At the MACE-MPA-0 (machine-learned potential) level, a neutral Au-on-Si antisite in V6AuSi [Pm-3] (32-atom cell, from the pure elements) shows a formation enthalpy of 1.46 eV. According to rev-vdW-DF2, neutral interstitial copper (Cu_i) in RuBr3 (ruthenium bromide) [P63/mcm] (supercell size: 24 atoms) has a D(E) averaged from about 0.4 eV below to about 0.4 eV above EF of 0.653 states/eV per atom. According to PBEsol, a neutral scandium-on-indium antisite (ScIn) in Sc-Zr-In compound ScZr9In2 [P4/mmm] (supercell size: 24 atoms) has a D(E) averaged from about 0.4 eV below to about 0.4 eV above EF of 1.186 states/eV per atom. At the r²SCAN+rVV10 level, Pt2Ni3Si2 (platinum nickel silicide) [C2/m] (remark: doubtful: it includes the strain energy of another functional's geometry) shows a formation energy from the elements of -0.52 eV per atom. According to PBEsol, the neutral indium vacancy (VIn) (4-fold site) in MgCdIn4O8 (magnesium cadmium indium oxide) [R3m] (supercell size: 28 atoms) has a total spin magnetic moment of the cell of 3 Bohr magnetons and a maximum local spin moment of 0.517 Bohr magnetons. According to r2SCAN, Mn8Si (manganese silicide) [I4/mmm] has a cell volume per atom of 10.6 Å3/atom. According to BEEF-vdW, CaP (calcium phosphide) [P-62m] has a cell volume per atom of 24.5 Å3/atom. According to TASK, a 2D form of HfW2O8 (hafnium tungsten oxide) [P-3m1] (number of layers: 2) has an IP of 9.56 eV. At the rVV10 level, a 2D form of Nb2Sn3S10 (niobium tin sulfide) [C2/m] (1-layer) shows an IP of 6.09 eV. According to PBEsol, Mn2As2O7 [C2/m] (remark: not the ground state) has a net magnetic moment μ of 0.91 μ_B/atom. Experimentally, MoSe2 (P63/mmc) has a band gap of 1.1 eV (2H, indirect). According to B3LYP, 2H-MoSe2 [P63/mmc] has a calculated width of the largest electronic gap close to EF of 1.772 eV and a calculated highest occupied to lowest unoccupied eigenvalue gap of 1.772 eV. At the HSE06 level, a neutral C interstitial in YRu2GeC [Cmcm] (30-atom cell, from the pure elements) (remark: doubtful: it includes the strain energy of another functional's geometry) shows a formation enthalpy of 1.50 eV.